- the reaction Rh(CH2CHCH2)3* → Rh(CH2CHCH2)2(CH2CHCH)* + H* on Rh(111) precovered with 1.9 CH2CHCH2 per nm², 1.57 nm² cell: RPBE//rev-vdW-DF2 (remark: the barrier may be far too high, as the path may not begin at the reactant's lowest pose; the reactant is unbound in this method, so this means little) activation barrier from the adsorbed reactant 0.40 eV
- reaction Ru(C6H6)(tmm)* → Ru(cyclo[CCHCHCHCHCH])(tmm)* + H* on Ru(0001) precovered with 7.5 CO per nm², 1.59 nm² cell, tmm: trimethylenemethane: rev-vdW-DF2 (remark: this method missed its lab check on clean surfaces' barriers) activation barrier from the adsorbed reactant 0.92 eV, energy of the transition state less that on the clean surface, both relative to the gas 0.04 eV
- reaction Ir(MeCp)(cod)* → Ir(cod)* + (MeCp)* on Ir(211) precovered with 7.7 O per nm², 1.82 nm² cell, cod: 1,5-cyclooctadiene: rev-vdW-DF2 (remark: this method missed its lab check on clean surfaces' barriers; an adsorbed state may be short-lived) activation barrier from the adsorbed reactant 0.25 eV